Simulation summary

[hybrid DFT (HSE06)] Cu6PbWSe8 in F-43m: formation energy = -0.37 eV atom⁻¹
[DFT (r2SCAN)] Ni5MgAs (nickel magnesium arsenide) in P4/mmm, #123: formation energy = -0.15 eV atom⁻¹
[DFT (LDA)] Ti2WMoS8 (titanium tungsten molybdenum sulfide) in Imm2, #44: formation energy = -1.37 eV atom⁻¹
[DFT (PBEsol)] intermetallic Ni3AuSn2 in P6_3/mmc, #194: formation energy = -0.22 eV atom⁻¹
[DFT (PBEsol)] intermetallic Cu4AgSn in C2, #5: formation energy = 0.04 eV atom⁻¹
[DFT (PBEsol)] intermetallic NiCu6 in Fmmm, #69: formation energy = 0.04 eV atom⁻¹
[DFT (r2SCAN)] Hg3MgSTe3 in Amm2, #38: formation energy = -0.38 eV atom⁻¹
[vdW-DF2] Ni6HfGe4 (nickel hafnium germanide) in P-6m2, #187: formation energy = -0.19 eV atom⁻¹
[hybrid DFT (HSE06)] SrCaNi2Al6 in Amm2: formation energy = -0.37 eV atom⁻¹
[PET-OMat-S (machine-learned potential)] intermetallic CoPtCu6 in P-6m2, #187: formation energy = 0.04 eV atom⁻¹
[DFT (r2SCAN)] intermetallic Ni2Ag6In in Immm, #71: formation energy = 0.14 eV atom⁻¹
[DFT (r2SCAN)] intermetallic Cr8Os in I4/mmm, #139 (remark: doubtful: a missing or small moment may come from starting with too little spin, or none): formation energy = 0.27 eV atom⁻¹
[DFT (r2SCAN)] AuCd2GaS4 (gold cadmium gallium sulfide) in I-42m, #121: formation energy = -0.62 eV atom⁻¹
[DFT (LDA)] SbScSeTe2 in R-3m, #166 (remark: doubtful: it includes the strain energy of another functional's geometry): formation energy = -0.78 eV atom⁻¹
[DFT (PBEsol)] Au4Sn2BiSb (gold tin bismuth antimonide) in P2, #3: formation energy = -0.08 eV atom⁻¹
[GAM] CeCuHf2N4 (cerium copper hafnium nitride) in Cmcm, #63 (remark: doubtful: it includes the strain energy of another functional's geometry): formation energy = -0.68 eV atom⁻¹
[PET-OMat-S+D3(BJ) (machine-learned potential)] Hg3PbSe3Te in Cm, #8: formation energy = -0.18 eV atom⁻¹
[DFT (r2SCAN)] intermetallic WMo2Co2 in I4mm, #107: formation energy = 0.12 eV atom⁻¹
[DFT (r2SCAN)] LaCuSe (lanthanum copper selenide) in P4/nmm, #129: formation energy = -0.86 eV atom⁻¹
[BLYP] AgIn6Sb (silver indium antimonide) in P4/mmm, #123 (remark: doubtful: it includes the strain energy of another functional's geometry): formation energy = 0.12 eV atom⁻¹
[hybrid DFT (HSE06)] Sc6SnTe4S in C2/m: formation energy = -1.30 eV atom⁻¹
[DFT (PBEsol)] Ba2Cl2CuO2 in I4/mmm, #139 (remark: doubtful: it includes the strain energy of another functional's geometry): formation energy = -2.11 eV atom⁻¹
[RPA@r2SCAN] RuAgCo2Al4 in I4/mmm: formation energy = -0.41 eV atom⁻¹
[DFT (PBEsol)] intermetallic Fe3GaSn2 in P6/mmm, #191 (remark: not the ground state): formation energy = -0.10 eV atom⁻¹